First-principles data

Formula & Case & Functional & Remark & Solution energy (against a free Ir atom) [eV] \\
\hline
an extra Ir atom in amorphous Al2O3 & charge +1, Fermi level at mid-gap, mean over cells' lowest sites & HSE06 on r2SCAN geometries & not checked against measurements; a learned potential made the glass; the glass settled further in some cells & -2.91 \\